DFT results

trigonal LaGaGeH in P3m1, (11-22) facet by r²SCAN+rVV10 → surface energy γ 0.82 J m⁻²
chalcopyrite AgAlSe2 in I-42d, (102) surface by r2SCAN meta-GGA → surface energy γ 0.46 J m⁻²
tetragonal Fe₅Co in P4/mmm, (101) facet by r2SCAN meta-GGA → surface energy γ 2.69 J m⁻²
tetragonal ordered In₀.₅Ga₀.₅Bi in I-42d, (102) facet by GGA-PBEsol → surface energy γ 0.37 J m⁻²
cesium silver antimony bromide double perovskite, (221) facet by r²SCAN+rVV10 → surface energy γ 0.28 J m⁻²
defect chalcopyrite cadmium indium selenide, (110) facet by r²SCAN+rVV10 (remark: may be polar) → surface energy γ 0.67 J m⁻²
La2GdSi2 in P4/mbm, (110) surface by r2SCAN meta-GGA → surface energy γ 1.13 J m⁻²
tetragonal Sc₄CoNi₂ in I4/mmm, (001) facet by r2SCAN meta-GGA → surface energy γ 1.00 J m⁻²
orthorhombic SnAs₄O₁₂ in Pbcn, (101) facet by r2SCAN meta-GGA → surface energy γ 0.72 J m⁻²
orthorhombic Ca₂InPN₄ in Pmn2₁, (120) facet by r2SCAN meta-GGA (remark: perhaps lowered by a distortion) → surface energy γ 0.99 J m⁻²
orthorhombic HfGeTe₃ in Pnma, (102) facet by r²SCAN+rVV10 → surface energy γ 0.21 J m⁻²
LiScSi2O6 in C2/c, (100) surface by r2SCAN meta-GGA → surface energy γ 1.15 J m⁻²
TmMg3Au2 in P-62m, (11-20) surface by r2SCAN meta-GGA → surface energy γ 1.05 J m⁻²
tetragonal GdPdSi₃ in I4mm, (112) facet by r²SCAN+rVV10 → surface energy γ 1.24 J m⁻²
orthorhombic CuSi in Immm, (110) facet by r2SCAN meta-GGA → surface energy γ 0.94 J m⁻²
rhombohedral K₃AuS₂ in R-3c, (21-31) facet by r2SCAN meta-GGA (remark: may be polar) → surface energy γ 0.36 J m⁻²